DFT results

crystal	symmetry	system	functional	remark	result
tetragonal SrMnIrP2	I-4m2	-	DFT-PBEsol	-	compression modulus 95 GPa
orthorhombic FePd3Cu (001)	Cmcm	7.7 Å film	WC	-	computed Eg 0.00 eV
monoclinic VPt3S2Se6	Pm	-	DFT (LDA)	-	magnetization M 0.11 μB/atom
monoclinic KTlS	P21/m	-	DD-RSH-CAM	-	computed largest Eg near the Fermi energy 2.831 eV; computed E_LUMO − E_HOMO 2.831 eV
La2RhSn4	Amm2	(110) surface, 4.8 Å film	DFT-r2SCAN	-	E_surf 0.91 J m-2
full-Heusler Ba2AuSb	-	-	DFT-HSE06	-	cell parameter a 5.852 Å; lattice parameter b 5.852 Å; unit-cell parameter c 8.276 Å; theoretical density 6.954 g/cm^3; avg. NN distance rNN 3.583 Å; avg. distance from Sb to its 8 NNs 3.583 Å
ScIn4GaN6	P3	Pb substituting for In (site 1 of 2), 1 in 12	DFT-r2SCAN	-	cell parameter a 6.052 Å; unit-cell parameter c 5.604 Å; mean dopant–neighbour distance over the 4 closest atoms 2.234 Å; relative change in volume per atom 1.333 %
rhombohedral ordered Y2AgIn0.5Ga0.5	R-3m	V_Y^× (14-fold site), 32-atom cell, from the pure elements	DFT-HSE06	doubtful: it includes the strain energy of another functional's geometry	defect formation energy 2.10 eV
orthorhombic Mg2Y2Cu	Ibam	-	DFT-r2SCAN	-	heat of formation -0.11 eV/atom
Zr2PdAu3	P4mm	Ni substituting for Pd, 1 in 4	DFT-r2SCAN	-	density of states N(E) averaged over approximately EF ± 0.4 eV 0.381 states/eV per atom
tetragonal TaMnRh6	P4/mmm	-	BEEF-vdW	-	heat of formation -0.36 eV/atom
monoclinic CaAgF4	C2/c	F_i^×, 24-atom cell	PBEsol+SOC	-	M_tot per cell 0.995 Bohr magnetons; largest single-site spin moment (m_max) 0.518 Bohr magnetons; max. abs. orbital moment on a single atom 0.186 Bohr magnetons
tetragonal ordered Hg0.5Zn0.5Se0.5Te0.5	P-4m2	Ga_Zn (next to 4 Se), 1 in 8	r2SCAN+D3(BJ)-ATM	-	computed E_LUMO − E_HOMO 0.000 eV
trigonal Ni3CuAl6	P3m1	Ga_Al (site 1 of 6), 16.7% Ga	r2SCAN+rVV10	-	density of states N(E) averaged over approximately EF ± 0.4 eV 0.212 states/eV per atom
Cd6ZnS2Se5	R3m	Ga substituting for Cd (site 1 of 6), 1 in 24	BEEF-vdW	doubtful: it includes the strain energy of another functional's geometry	substitution energy E_sub 0.51 eV
Fr2MgF4	I4/mmm	(100) surface, 8.4 Å film	DFT-HSE06	-	computed minimum direct band gap 6.318 eV
RhPtCu2	R3m	(11-20) surface, 6.6 Å film	DFT-r2SCAN	-	E_surf 2.08 J m-2
Ga7P4Sb3	Cm	-	DFT-r2SCAN	-	cell parameter a 7.038 Å; lattice parameter b 4.063 Å; unit-cell parameter c 23.41 Å
orthorhombic Cu2GeS3 (010)	Fdd2	5.6 Å film	HSE12s	-	electron affinity (EA) 5.25 eV
tetragonal Sc3Ir2Cu (110)	P4/mmm	8.9 Å film	DFT-r2SCAN	-	avg. NN distance rNN 2.686 Å; extent of the slab's atomic coordinates along the surface normal 6.982 Å; shortest nearest-neighbor distance 2.632 Å
rhombohedral Ga7Te10	R32	Al_Ga (site 1 of 3), 1 in 14	DFT-HSE06	-	substitution energy E_sub -0.12 eV
orthorhombic Ni2SnSb	Pmmn	Cd_Sb, 1 in 8	vdW-DF2	doubtful: it includes the strain energy of another functional's geometry	substitution energy E_sub 0.11 eV
monoclinic Y3Sc2InN6	C2/m	-	HSE12	-	computed minimum direct band gap 2.055 eV; hole effective mass (harmonic mean over directions) 0.471 m_e
tetragonal ordered BaMg0.5Zn1.5Al2	P-4m2	Al_i^×, 30-atom cell	DFT-PBEsol	-	density of states N(E) averaged over approximately EF ± 0.4 eV 0.415 states/eV per atom